Calculations on NiAgSe2 (P63/mmc) with r2SCAN + spin-orbit coupling yield a MAE per unit volume of 0.20 MJ/m³.
Calculations on positive charge carriers (holes) in Ni3Ca2O8 (C2/m) with HSE06 + spin-orbit coupling yield a maximum PF/τ at 300 K of 10 ×10¹⁰ W/(m K² s), a maximum PF/τ at 600 K of 16 ×10¹⁰ W/(m K² s) and a maximum PF/τ at 900 K of 20 ×10¹⁰ W/(m K² s).